DFT results

[HISS] arsenic vacancy with 2 added hydrogen atoms near the interface of Al2O3 on Ga-terminated GaAs(001), 1.7 Å inside GaAs from interface 1, the cation-terminated top GaAs (001) surface capped by Al2O3 (remark: one site in one model; one charge is only metastable; the same calculation in HSE06 missed its lab check): Et − Ev (-2/-3), GaAs = 1.79 eV